Simulation summary

Task: estimate the HSE06 + SOC result for electrons in Sr2Sb2O2Se3 (space group C2/m).
Answer: maximum power factor per unit relaxation time (PF/τ) at 300 K 13 ×10¹⁰ W/(m K² s), maximum power factor per unit relaxation time (PF/τ) at 600 K 36 ×10¹⁰ W/(m K² s) and maximum power factor per unit relaxation time (PF/τ) at 900 K 58 ×10¹⁰ W/(m K² s)

Task: estimate the r2SCAN + SOC result for holes in Sr4Al6CrO16 (space group I-4m2).
Answer: maximum power factor per unit relaxation time (PF/τ) at 300 K 5.2 ×10¹⁰ W/(m K² s), maximum power factor per unit relaxation time (PF/τ) at 600 K 11 ×10¹⁰ W/(m K² s) and maximum power factor per unit relaxation time (PF/τ) at 900 K 13 ×10¹⁰ W/(m K² s)

Q: What does r2SCAN + SOC give for electrons in Cu2CdSiTeS3 (space group Cm)?
A: The maximum PF/τ at 300 K with a Seebeck coefficient of at least 100 μV/K in magnitude is 1.8 ×10¹⁰ W/(m K² s), the maximum PF/τ at 600 K with a Seebeck coefficient of at least 100 μV/K in magnitude is 7.3 ×10¹⁰ W/(m K² s) and the maximum PF/τ at 900 K with a Seebeck coefficient of at least 100 μV/K in magnitude is 22 ×10¹⁰ W/(m K² s).

Q: What does HSE06 + SOC give for electrons as charge carriers in MgHgSi2As4 (space group #82)?
A: The maximum PF/τ at 300 K with a Seebeck coefficient of at least 100 μV/K in magnitude is 2.1 ×10¹⁰ W/(m K² s), the maximum PF/τ at 600 K with a Seebeck coefficient of at least 100 μV/K in magnitude is 15 ×10¹⁰ W/(m K² s) and the maximum PF/τ at 900 K with a Seebeck coefficient of at least 100 μV/K in magnitude is 41 ×10¹⁰ W/(m K² s).